formula, symmetry, system, method, remark, work function [eV]
3R-NbS2, -, "two-dimensional crystal, 3 layers", r²SCAN+rVV10, -, 6.27
In2BAlN4, I-4, "(1 0 0) slab, 6.8 Å film", DFT-PBEsol, doubtful, 4.99
L12 PtNi3, Pm-3m, "(1 1 1) slab, 8.4 Å film", DFT (LDA), -, 5.32
NbCrN, P4/nmm, "(100) surface, 7.6 Å film", DFT-PBE, doubtful, 4.00
L12 NbCo3, Pm-3m, "(1 1 1) slab, 6.2 Å film", vdW-DF-cx, -, 4.66
CoCrSi2, P21, "(0 0 1) slab, 13.7 Å film", DFT-PBE, -, 3.93
W2Re, -, "(001) film, about 13 Å thick ({110} on the underlying cubic axes), with V for the outermost W", DFT (LDA), -, 4.66
ScInGaN3, P21/m, "(1 0 0) slab, 5.6 Å film", DFT-PBE, -, 5.02
ZrTiNbN3, Imm2, "(0 1 0) slab, 6.6 Å film", DFT-PBEsol, -, 2.70
rock-salt ScN, Fm-3m, "(001) surface, 11.2 Å film", DFT (LDA), -, 3.85
VMn, Pm-3m, "(110) surface, 11.9 Å film", DFT-PBE, doubtful, 4.45
ordered W0.5Mo0.5N, Imm2, "(1 0 0) slab, 5.7 Å film", DFT-PBE, -, 4.43
Ta3Ge2Si4, -, "film, in (001) orientation,, about 13 Å thick ({0001} on the underlying hexagonal axes)", SCAN, -, 4.28
BeOs2Si, Fm-3m, "(110) surface, 6.1 Å film", DFT-PBEsol, -, 5.10
ordered WSe1.75S0.25, -, "tungsten-site antimony (next to 6 Se) in a sheet, 25% Sb", DFT-PBE, doubtful, 4.93
RuCoNiGe6, Imm2, "(1 1 0) slab, 13.1 Å film", DFT-PBEsol, -, 4.69